First-principles data

At the rev-vdW-DF2 level, the band of the rock of CH3 bonded to Si (the higher in wavenumber of 2 such; 3 modes per cell) at the reacting site after the step O-H* + SiMe3(NMe2) → O-SiMe3* + HNMe2 on a-Al₂O₃ terminated by OH at an areal density of 7.2 nm⁻² (1.1 nm² supercell) (remark: not checked against measurements; one small patch, and a learned potential made the glass; the product may have lower forms) shows an IR intensity per cell with the field normal to the surface of 61 km/mol.